Calculations on the trigonal ScGaAl2O6 (10-10) surface (P-3m1, no. 164) (5.4 Å thin film) with vdW-DF2 yield an ionization potential of 6.69 eV.
With MS1, we obtain for an I atom occupying a Te lattice site (I(Te)) (next to 2 Bi, 3 In and 1 Sb) in monoclinic In2BiSbTe4 (P2/m, no. 10) (site fraction 1/16) (remark: doubtful: it includes the strain energy of another functional's geometry) a substitution energy E_sub of 0.37 eV.
Calculations on a sheet of Ga8Te3Se5 with HISS yield a theoretical widest DOS gap near the Fermi level EF of 2.713 eV and a theoretical gap between the highest occupied and lowest unoccupied levels of 2.713 eV.
Calculations on Mg substituting for Zn in RhPt3Zn4 (P4/mmm) (1 in 16) with r²SCAN yield a D(E) averaged from about 0.4 eV below to about 0.4 eV above EF of 0.235 states/eV per atom.
Calculations on a Sb atom occupying a Sn lattice site (Sb(Sn)) (site 1 of 2) in orthorhombic Ba2AuSn3 (Fmmm, no. 69) (site fraction 1/12) with r²SCAN yield a substitution energy E_sub of -0.24 eV.
Calculations on a neutral Ca vacancy (V(Ca)) in trigonal ordered Ba0.5Ca0.5ZnGe (P-3m1, no. 164) (24-atom simulation cell, with respect to the elemental phases) with PBEsol yield a formation energy E_f of 3.19 eV.
Calculations on the (11-20) surface of ScPd2Ga (P63/mmc) (10.6 Å film) with HSE06 (remark: doubtful: it includes the strain energy of another functional's geometry) yield a surface energy per unit area of 1.40 J/m^2.
Calculations on a neutral Hf vacancy (V(Hf)) (16-fold site) in monoclinic Hf3Cr2Mn7 (C2/m, no. 12) (supercell of 36 atoms) with BEEF-vdW yield a D(E) averaged from about 0.4 eV below to about 0.4 eV above EF of 1.283 states/eV per atom, a spin polarisation of the electronic states near the Fermi level of 7.15 %, a net μ_spin per cell of 6.479 μB and a maximum local spin moment of 0.779 μB.